Computed values

1. the gas-phase dissociative electron attachment e⁻ + NbF2Cl3 → NbF2Cl2⁻ + Cl: CCSD(T)//ωB97X-D3(BJ) (remark: not checked against measurements; some of this molecule's thresholds have a large triples correction; a ground state's spin is unsure) thermochemical threshold at 0 K 1.31 eV
2. gas-phase dissociative electron attachment e⁻ + NbF5(NCMe) → NbF5⁻ + MeCN, NCMe: acetonitrile: ωB97M-V//ωB97X-D3(BJ) (remark: not checked against measurements) thermochemical threshold at 0 K -1.10 eV
3. the gas-phase ion-pair formation e⁻ + HfCl3(OEt) → HfCl2(OEt)⁺ + Cl⁻ + e⁻: CCSD(T)//ωB97X-D3(BJ) (remark: not checked against measurements) thermochemical threshold at 0 K 8.81 eV
4. gas-phase dissociative electron attachment e⁻ + Co(EtCp)F → Co(EtCp) + F⁻: PBE0-D3(BJ)//ωB97X-D3(BJ) (remark: not checked against measurements) thermochemical threshold at 0 K 2.13 eV
5. gas-phase dissociative ionization e⁻ + Mg(NMe2) → Mg + NMe2⁺ (rearranged) + 2 e⁻: CCSD(T)//ωB97X-D3(BJ) (remark: not checked against measurements) thermochemical threshold at 0 K 7.04 eV
6. gas-phase dissociative electron attachment e⁻ + CoCp(vtms) → Co(vtms) + Cp⁻, vtms: vinyltrimethylsilane: PBE0-D3(BJ)//ωB97X-D3(BJ) (remark: not checked against measurements; a ground state's spin is unsure) thermochemical threshold at 0 K 2.27 eV
7. gas-phase dissociative ionization e⁻ + PtCpMe3 → PtMe3 + Cp⁺ + 2 e⁻: PBE0-D3(BJ)//ωB97X-D3(BJ) (remark: not checked against measurements) thermochemical threshold at 0 K 11.39 eV
8. gas-phase dissociative electron attachment e⁻ + Ti(NMe2)3(O2CH) → Ti(NMe2)2(O2CH) + NMe2⁻: B2GP-PLYP-D3(BJ)//ωB97X-D3(BJ) (remark: not checked against measurements) thermochemical threshold at 0 K 2.76 eV
9. gas-phase dissociative electron attachment e⁻ + MgCp(CF3) → MgCp⁻ + CF3: r2SCAN-D4//ωB97X-D3(BJ) (remark: not checked against measurements) thermochemical threshold at 0 K 1.95 eV
10. gas-phase dissociative ionization e⁻ + MoCl(NCMe)2 → MoCl(NCMe) + MeCN⁺ + 2 e⁻, NCMe: acetonitrile: PBE0-D3(BJ)//ωB97X-D3(BJ) (remark: not checked against measurements; a ground state's spin is unsure) thermochemical threshold at 0 K 13.76 eV
11. the gas-phase ion-pair formation e⁻ + AlH2(NMe2) → AlH2⁻ + NMe2⁺ (rearranged) + e⁻: B2GP-PLYP-D3(BJ)//ωB97X-D3(BJ) (remark: not checked against measurements) thermochemical threshold at 0 K 8.89 eV
12. the gas-phase dissociative electron attachment e⁻ + NbCl5(OMe2) → NbCl4(OMe2) + Cl⁻: PBE0-D3(BJ)//ωB97X-D3(BJ) (remark: not checked against measurements) thermochemical threshold at 0 K -0.68 eV
13. gas-phase dissociative electron attachment e⁻ + Co(CO)2(NO)(NCMe) → Co(CO)2(NCMe)⁻ + NO, NCMe: acetonitrile: r2SCAN-D4//ωB97X-D3(BJ) (remark: not checked against measurements; the double hybrid and the other functionals disagree) thermochemical threshold at 0 K 0.21 eV
14. gas-phase dissociative ionization e⁻ + AuMe(PF3) → Au(PF3)⁺ + CH3 + 2 e⁻: CCSD(T)//ωB97X-D3(BJ) (remark: not checked against measurements) thermochemical threshold at 0 K 10.55 eV
15. the gas-phase dissociative ionization e⁻ + Se(NHMe)(NEtMe) → Se(NHMe)⁺ + NEtMe + 2 e⁻: B2GP-PLYP-D3(BJ)//ωB97X-D3(BJ) (remark: not checked against measurements) thermochemical threshold at 0 K 9.85 eV
16. the gas-phase dissociative ionization e⁻ + BMe3(PMe3) → BMe3 + PMe3⁺ + 2 e⁻: PBE0-D3(BJ)//ωB97X-D3(BJ) (remark: not checked against measurements) thermochemical threshold at 0 K 8.41 eV
17. the gas-phase dissociative ionization e⁻ + GaMe2(hmds) → GaMe(hmds) + CH3⁺ + 2 e⁻, hmds: bis(trimethylsilyl)amido: ωB97M-V//ωB97X-D3(BJ) (remark: not checked against measurements) thermochemical threshold at 0 K 12.97 eV
18. gas-phase dissociative ionization e⁻ + HfCl4(NCMe) → HfCl3(NCMe)⁺ + Cl + 2 e⁻, NCMe: acetonitrile: CCSD(T)//ωB97X-D3(BJ) (remark: not checked against measurements) thermochemical threshold at 0 K 10.61 eV
19. the gas-phase dissociative electron attachment e⁻ + HfH(NMe2)2 → HfH(NMe2)⁻ + NMe2: B2GP-PLYP-D3(BJ)//ωB97X-D3(BJ) (remark: not checked against measurements; spin-contaminated) thermochemical threshold at 0 K 4.01 eV
20. gas-phase dissociative ionization e⁻ + Ti(OMe)4(AsH3) → Ti(OMe)4 + AsH3⁺ + 2 e⁻: ωB97M-V//ωB97X-D3(BJ) (remark: not checked against measurements) thermochemical threshold at 0 K 9.83 eV
21. gas-phase dissociative electron attachment e⁻ + Sb(NEtMe)2(OH) → Sb(NEtMe)(OH)⁻ + NEtMe: B2GP-PLYP-D3(BJ)//ωB97X-D3(BJ) (remark: not checked against measurements) thermochemical threshold at 0 K 1.38 eV
22. the gas-phase ion-pair formation e⁻ + PH2(NiPr2) → PH2⁻ + NiPr2⁺ (rearranged) + e⁻: CCSD(T)//ωB97X-D3(BJ) (remark: not checked against measurements) thermochemical threshold at 0 K 6.18 eV
23. gas-phase dissociative ionization e⁻ + Co(NH2)(cod) → Co(cod) + NH2⁺ + 2 e⁻, cod: 1,5-cyclooctadiene: PBE0-D3(BJ)//ωB97X-D3(BJ) (remark: not checked against measurements) thermochemical threshold at 0 K 14.30 eV
24. gas-phase dissociative electron attachment e⁻ + CoCp(chd) → CoCp⁻ + chd, chd: 1,3-cyclohexadiene: B2GP-PLYP-D3(BJ)//ωB97X-D3(BJ) (remark: not checked against measurements; a structure keeps a stray imaginary mode) thermochemical threshold at 0 K 2.74 eV